Calculated properties

La substituted at the Ta position in non-crystalline Ta50N32O18, mean of the per-site values
functional: r2SCAN
remark: not checked against measurements; a learned potential made the glass; only 2 sites gave a value; sites were chosen for an easy hop of the host's atom
hopping barrier to a neighbouring vacant Ta site: 0.77 eV